Computed values

Within r²SCAN, the Mg-Cu-Ga compound Mg$_{4}$CuGa (space group I422) (remark: metallic, and in good metals electrons carry most of the heat) is found to have an electronic thermal conductivity by Wiedemann Franz at 300 K of 78 W/(m K), a bulk over shear modulus of 2.77, a longitudinal sound speed of 4.99 km/s, a transverse sound speed of 2.46 km/s, a mean sound speed of 2.77 km/s, a Debye temperature of 309 K and a minimum lattice thermal conductivity of 0.78 W/(m K). Within r²SCAN, the lanthanum magnesium palladium silicide LaMgPdSi$_{2}$ (space group I$\bar{4}$m2) (remark: metallic, and in good metals electrons carry most of the heat) is found to have an electronic thermal conductivity by Wiedemann Franz at 300 K of 44 W/(m K), a bulk over shear modulus of 1.54, a longitudinal sound speed of 5.73 km/s, a transverse sound speed of 3.38 km/s, a mean sound speed of 3.75 km/s, a Debye temperature of 416 K and a minimum lattice thermal conductivity of 0.96 W/(m K). Within r²SCAN, the erbium cobalt carbide ErCoC$_{2}$ (space group Amm2) (remark: metallic, and in good metals electrons carry most of the heat) is found to have an electronic thermal conductivity by Wiedemann Franz at 300 K of 14 W/(m K), a bulk over shear modulus of 1.75, a longitudinal sound speed of 6.06 km/s, a transverse sound speed of 3.45 km/s, a mean sound speed of 3.84 km/s, a Debye temperature of 505 K and a minimum lattice thermal conductivity of 1.4 W/(m K). Within r²SCAN, Ti$_{2}$SnC MAX phase (space group P6$_{3}$/mmc) (remark: metallic, and in good metals electrons carry most of the heat) is found to have an electronic thermal conductivity by Wiedemann Franz at 300 K of 52 W/(m K), a bulk over shear modulus of 1.46, a longitudinal sound speed of 6.65 km/s, a transverse sound speed of 3.98 km/s, a mean sound speed of 4.41 km/s, a Debye temperature of 533 K and a minimum lattice thermal conductivity of 1.3 W/(m K). the zirconium nickel phosphide ZrNiP (space group P$\bar{6}$m2) was studied in r²SCAN (remark: metallic, and in good metals electrons carry most of the heat), where its electronic thermal conductivity by Wiedemann Franz at 300 K equals 17 W/(m K), its bulk over shear modulus equals 1.79, its longitudinal sound speed equals 6.88 km/s, its transverse sound speed equals 3.89 km/s, its mean sound speed equals 4.33 km/s, its Debye temperature equals 526 K and its minimum lattice thermal conductivity equals 1.4 W/(m K). the Ba-Ni-Ga compound BaNiGa$_{2}$ (space group R$\bar{3}$m) was studied in r²SCAN (remark: metallic, and in good metals electrons carry most of the heat), where its electronic thermal conductivity by Wiedemann Franz at 300 K equals 18 W/(m K), its bulk over shear modulus equals 1.97, its longitudinal sound speed equals 4.04 km/s, its transverse sound speed equals 2.22 km/s, its mean sound speed equals 2.48 km/s, its Debye temperature equals 261 K and its minimum lattice thermal conductivity equals 0.59 W/(m K). Within r²SCAN, the yttrium scandium antimonide YScSb (space group P4/nmm) (remark: metallic, and in good metals electrons carry most of the heat) is found to have an electronic thermal conductivity by Wiedemann Franz at 300 K of 15 W/(m K), a bulk over shear modulus of 1.57, a longitudinal sound speed of 4.97 km/s, a transverse sound speed of 2.92 km/s, a mean sound speed of 3.23 km/s, a Debye temperature of 326 K and a minimum lattice thermal conductivity of 0.69 W/(m K). Within r²SCAN, the Ca-Au-Al compound Ca$_{2}$AuAl$_{7}$ (space group P4mm) (remark: metallic, and in good metals electrons carry most of the heat) is found to have an electronic thermal conductivity by Wiedemann Franz at 300 K of 49 W/(m K), a bulk over shear modulus of 1.59, a longitudinal sound speed of 5.87 km/s, a transverse sound speed of 3.43 km/s, a mean sound speed of 3.81 km/s, a Debye temperature of 414 K and a minimum lattice thermal conductivity of 0.95 W/(m K). Sc4ZnAl3 (space group R-3m) was studied in r²SCAN (remark: metallic, and in good metals electrons carry most of the heat), where its electronic thermal conductivity by Wiedemann Franz at 300 K equals 40 W/(m K), its bulk over shear modulus equals 1.71, its longitudinal sound speed equals 6.42 km/s, its transverse sound speed equals 3.68 km/s, its mean sound speed equals 4.09 km/s, its Debye temperature equals 456 K and its minimum lattice thermal conductivity equals 1.1 W/(m K). HfNbAg (space group P4/nmm) was studied in r²SCAN (remark: metallic, and in good metals electrons carry most of the heat), where its electronic thermal conductivity by Wiedemann Franz at 300 K equals 28 W/(m K), its bulk over shear modulus equals 2.57, its longitudinal sound speed equals 4.34 km/s, its transverse sound speed equals 2.20 km/s, its mean sound speed equals 2.46 km/s, its Debye temperature equals 275 K and its minimum lattice thermal conductivity equals 0.69 W/(m K). the tantalum niobium antimonide Ta$_{2}$NbSb (space group P4$_{2}$/mmc) was studied in r²SCAN (remark: metallic, and in good metals electrons carry most of the heat), where its electronic thermal conductivity by Wiedemann Franz at 300 K equals 12 W/(m K), its bulk over shear modulus equals 2.13, its longitudinal sound speed equals 4.91 km/s, its transverse sound speed equals 2.64 km/s, its mean sound speed equals 2.95 km/s, its Debye temperature equals 333 K and its minimum lattice thermal conductivity equals 0.82 W/(m K). Within r²SCAN, Pd5Al (space group Pnma) (remark: metallic, and in good metals electrons carry most of the heat) is found to have an electronic thermal conductivity by Wiedemann Franz at 300 K (PBEsol) of 79 W/(m K), a bulk over shear modulus of 3.24, a longitudinal sound speed of 4.87 km/s, a transverse sound speed of 2.28 km/s, a mean sound speed of 2.57 km/s, a Debye temperature of 312 K and a minimum lattice thermal conductivity of 0.88 W/(m K). Ta2PdPt (space group Cmmm) was studied in r²SCAN (remark: metallic, and in good metals electrons carry most of the heat), where its electronic thermal conductivity by Wiedemann Franz at 300 K equals 54 W/(m K), its bulk over shear modulus equals 2.40, its longitudinal sound speed equals 4.72 km/s, its transverse sound speed equals 2.44 km/s, its mean sound speed equals 2.74 km/s, its Debye temperature equals 323 K and its minimum lattice thermal conductivity equals 0.84 W/(m K). Within r²SCAN, the zirconium platinum silicide Zr$_{2}$PtSi$_{2}$ (space group Immm) (remark: metallic, and in good metals electrons carry most of the heat) is found to have an electronic thermal conductivity by Wiedemann Franz at 300 K of 35 W/(m K), a bulk over shear modulus of 1.68, a longitudinal sound speed of 6.07 km/s, a transverse sound speed of 3.49 km/s, a mean sound speed of 3.88 km/s, a Debye temperature of 450 K and a minimum lattice thermal conductivity of 1.1 W/(m K). Ca2NiPtN (space group P4/mmm) was studied in r²SCAN (remark: metallic, and in good metals electrons carry most of the heat), where its electronic thermal conductivity by Wiedemann Franz at 300 K (PBEsol) equals 120 W/(m K), its bulk over shear modulus equals 1.85, its longitudinal sound speed equals 4.90 km/s, its transverse sound speed equals 2.75 km/s, its mean sound speed equals 3.06 km/s, its Debye temperature equals 352 K and its minimum lattice thermal conductivity equals 0.86 W/(m K). Within r²SCAN, Zr$_{4}$SbN$_{2}$S (space group P$\bar{6}$m2) (remark: metallic, and in good metals electrons carry most of the heat) is found to have an electronic thermal conductivity by Wiedemann Franz at 300 K of 24 W/(m K), a bulk over shear modulus of 1.76, a longitudinal sound speed of 6.42 km/s, a transverse sound speed of 3.65 km/s, a mean sound speed of 4.06 km/s, a Debye temperature of 477 K and a minimum lattice thermal conductivity of 1.2 W/(m K).